First-principles data

GGA-PBEsol run on ErPt5 (space group P6/mmm), -0.8% strain applied along the [11-20] axis finished: volume = 17.7 Å³ per atom